At the PBEsol+DMFT level, In substituting for Sn (site 2 of 3) in VSn3S6Se2 [P2/m] (1 in 6) shows a long-time d-shell moment in the paramagnet (maximum over sites) of 0.686 μB and a largest unscreened (instantaneous) d-shell local moment of 1.852 μB.
At the hybrid DFT (HSE06) level, SrMgO₂ [P3₁21] shows an average volume per atom of 15.3 A^3/atom.